Calculated properties

Formula & Symmetry & System & Theory & Remark & Energy of substitution [eV] \\
\hline
MoTaN & P4/nmm, tetragonal & point defect Nb$_{\mathrm{Ta}}$, substitution level 1/8 & PBEsol & - & -0.06 \\
MnZnY$_2$O$_6$ & C2/m, monoclinic & vanadium on the Mn site, substitution level 1/4 & PBEsol & - & -1.44 \\
Cd$_5$Se$_2$Te$_3$ & Cm, monoclinic & point defect I$_{\mathrm{Se}}$, substitution level 1/6 & LDA & doubtful: it includes the strain energy of another functional's geometry & 0.61 \\
Zn$_3$HgO$_4$ & Pmn2$_1$, orthorhombic & point defect Bi$_{\mathrm{Hg}}$, substitution level 1/4 & MS0 & doubtful: it includes the strain energy of another functional's geometry & -0.96 \\
MoPt3 & P4/mmm & Re substituting for Mo, 1 in 9 & optB88-vdW & doubtful: it includes the strain energy of another functional's geometry & 0.49 \\
AgLa$_3$Mg$_2$ & P4/mmm, tetragonal & point defect Zn$_{\mathrm{Ag}}$, substitution level 1/4 & PBEsol & - & 0.00 \\
Ga$_3$In$_3$N$_2$As$_4$ & Cm, monoclinic & point defect P$_{\mathrm{N}}$, substitution level 1/6 & HSE06 & - & -1.03 \\
rock-salt titanium monocarbide & - & point defect Ca$_{\mathrm{Ti}}$, substitution level 1/16 & optPBE-vdW & doubtful: it includes the strain energy of another functional's geometry & 5.21 \\
VMoS$_3$Te & P$\bar{6}$m2, hexagonal & point defect W$_{\mathrm{Mo}}$ (next to 6 S), substitution level 1/6 & PET-OMat-S (machine-learned potential) & doubtful: it includes the strain energy of another functional's geometry & 0.20 \\
Sc$_2$SbTe & P4/mmm, tetragonal & point defect P$_{\mathrm{Te}}$, substitution level 1/8 & LDA & doubtful: it includes the strain energy of another functional's geometry & -0.82 \\
Fe2TlS2 & I4/mmm & Ni substituting for Fe, 1 in 10 & PET-OMat-S (machine-learned potential) & - & 0.21 \\
RhMoTaTi & F$\bar{4}$3m, cubic & point defect Fe$_{\mathrm{Mo}}$, substitution level 1/8 & r²SCAN & - & 0.69 \\
ZnHgSe$_2$ & P$\bar{4}$m2, tetragonal & point defect Al$_{\mathrm{Zn}}$, substitution level 1/8 & PBEsol & - & 0.13 \\
Pb$_5$S$_2$Te$_3$ & C2/m, monoclinic & point defect Bi$_{\mathrm{Te}}$ (site 1 of 2), substitution level 1/9 & r2SCAN+SOC & doubtful: it includes the strain energy of another functional's geometry & 1.45 \\
ZrHfCN & I$\bar{4}$m2, tetragonal & point defect P$_{\mathrm{C}}$, substitution level 1/8 & PET-OMat-S (machine-learned potential) & - & 1.25 \\
NiPt$_3$Se$_8$ & R$\bar{3}$m, rhombohedral & point defect Co$_{\mathrm{Pt}}$, substitution level 1/12 & HSE06 & doubtful: it includes the strain energy of another functional's geometry & 0.56 \\